Calculated properties

At the B3LYP-D4/C-PCM with no outer waters level, [Cu(HS)(H$_{2}$O)$_{4}$]⁺ in aqueous solution (square pyramidal, doublet; ligand, in any protonation state: sulfide) shows a bond length from Cu to HS of 2.293 Å, a shortest Cu–O(water) distance of 2.054 Å and a longest Cu–OH2 bond length of 2.281 Å.